DFT results

HSE06 run on Pt1 Ti5 Zn2 (C2/m), substitutional Ga on the Zn site (Ga(Zn)), 1 in every 8 substituted finished: density of states N(E) averaged over approximately E_F ± 0.4 eV = 0.695 states/eV per atom
HSE06 run on Cr2 Ti1 (Fd-3m), substitutional Sn on the Ti site (Sn(Ti)), 1 in every 8 substituted finished: density of states N(E) averaged over approximately E_F ± 0.4 eV = 0.426 states/eV per atom
HSE06 run on Sb3 Se1 Zr5 (P6₃/mcm), substitutional S on the Se site (S(Se)), 1 in every 4 substituted finished: density of states N(E) averaged over approximately E_F ± 0.4 eV = 0.457 states/eV per atom
r2SCAN run on ordered Ag₃In₀.₅Al₀.₅ (P4/mmm), neutral Ag monovacancy (V(Ag)) (next to 8 Ag and 4 Al), 32 atoms/cell finished: density of states N(E) averaged over approximately E_F ± 0.4 eV = 0.312 states/eV per atom
PBEsol run on ordered Ba₄AgAs₀.₅P₀.₅ (C2/m) finished: density of states N(E) averaged over approximately E_F ± 0.4 eV = 1.086 states/eV per atom, energy relative to the composition-weighted average of Ba₄AgP and Ba₄AgAs in their P2/m forms = 0.207 meV per atom
PBEsol run on Ca2 N2 Rh1 (I4/mmm) finished: density of states N(E) averaged over approximately E_F ± 0.4 eV = 0.674 states/eV per atom
LDA run on Sc6Ge2PS3 (P-1), I substituting for S (site 2 of 2), 1 in 9 finished: density of states N(E) averaged over approximately E_F ± 0.4 eV = 0.300 states/eV per atom
HSE12s run on Ag5 Se1 (P-62m) finished: density of states N(E) averaged over approximately E_F ± 0.4 eV = 0.183 states/eV per atom
revTPSS run on Pd7Sn (Fm-3m) finished: density of states N(E) averaged over approximately E_F ± 0.4 eV = 1.130 states/eV per atom
HSE06 run on Al5 As3 In1 P3 (P3m1) finished: density of states N(E) averaged over approximately E_F ± 0.4 eV = 0.157 states/eV per atom
LDA run on Pt12 Sn1 Y3 (P4/mmm) finished: density of states N(E) averaged over approximately E_F ± 0.4 eV = 0.600 states/eV per atom
PBEsol run on La2Pt4ZnGa3 (P-4m2) finished: density of states N(E) averaged over approximately E_F ± 0.4 eV = 0.622 states/eV per atom